DFT results

With LAK on r2SCAN geometries, we obtain for an In atom (bonded to 5 O at 2.07 to 2.26 Å) in a-InGaZnO4 (low density, 5.24 g/cc) (quenched, defect-free, sample ID 6) (remark: such values missed their lab check, which had only other elements; a learned potential made the glass) a quadrupole coupling C_Q of ¹¹⁵In of 92 MHz.